Simulation summary

## Ag2CuMgF6 (P21/c)
r2SCAN and HSE06 results
optical permittivity ε_opt: 2.58
ionic dielectric constant: 5.98
n: 1.61
birefringence: 0.020
normal-incidence reflectance below the band gap: 0.054
electronic polarizability: 9.99 Å³ per formula unit

## SrAg2F6 (P2_1/m)
r2SCAN and HSE06 results
optical permittivity ε_opt: 2.87
ionic dielectric constant: 4.16
n: 1.70
birefringence: 0.331
normal-incidence reflectance below the band gap: 0.067
electronic polarizability: 12.2 Å³ per formula unit

## BiCoO3 (Pnma)
r2SCAN+U and PBEsol+U results
remark: has imaginary modes
optical permittivity ε_opt: 12.8
n: 3.57
birefringence: 0.542
normal-incidence reflectance below the band gap: 0.317
electronic polarizability: 11.2 Å³ per formula unit
max. polar LO freq.: 568 1/cm

## SbSe2 (C2/m)
HSE results
optical permittivity ε_opt: 13.3
n: 3.65
birefringence: 1.177
normal-incidence reflectance below the band gap: 0.325
electronic polarizability: 15.8 Å³ per formula unit